formula, theory, remark, result
rhombohedral RbLaO2 (0001)/chalcopyrite AgAlTe2 (103) stack, r²SCAN+rVV10, -, work of separation 0.314 J/m²; shortest distance across 3.36 Å; interface dipole -2.90 eV
tetragonal Sr4P2O (101)/rhombohedral Al2O3 (0001) stack, r²SCAN+rVV10, -, work of separation 2.24 J/m²; shortest distance across 1.76 Å; interface dipole -2.37 eV
"R-3m Sb2Te3(0001) on P63mc CdSe(10-10), fit 3", r²SCAN+rVV10, -, work of separation 0.351 J/m²; shortest distance across 3.16 Å; interface dipole -0.696 eV
P63/mmc Mg(0001) on P63/mmc MoS2(0001), r²SCAN+rVV10, this method failed a lab check: work of separation, work of separation 0.678 J/m²
α-Ga (001)/fcc Pd (110) stack, r²SCAN+rVV10, -, work of separation 4.22 J/m²; shortest distance across 2.46 Å; contact potential -0.639 eV
cubic LaPd3 (110)/monoclinic Te2O5 (001) stack, r²SCAN+rVV10, this method failed a lab check: work of separation, work of separation 3.78 J/m²
orthorhombic BaTiO3 (100)/tetragonal SrS2 (112) stack, r²SCAN+rVV10, -, work of separation 1.13 J/m²; shortest distance across 2.46 Å; interface dipole -0.0102 eV
"cubic KZnF3 (100)/cubic InP (100) stack, fit 2", r²SCAN+rVV10, -, work of separation 1.11 J/m²; shortest distance across 2.12 Å; interface dipole 0.0515 eV
"hexagonal Si3N4 (11-20)/tetragonal ZnSnP2 (101) stack, fit 2", r²SCAN+rVV10, -, work of separation 1.96 J/m²; shortest distance across 1.74 Å; interface dipole 2.06 eV
tetragonal CrO2 (110)/rhombohedral Ti8C5 (01-12) stack, r²SCAN+rVV10, -, work of separation 7.17 J/m²; shortest distance across 1.91 Å; contact potential 2.25 eV
tetragonal ZnGeP2 (110)/tetragonal CuGaSe2 (110) stack, r²SCAN+rVV10, -, work of separation 1.57 J/m²; shortest distance across 2.22 Å; interface dipole 0.142 eV
"hexagonal NiSb (0001)/tetragonal BaO2 (110) stack, fit 3", r²SCAN+rVV10, this method failed a lab check: work of separation, work of separation 1.73 J/m²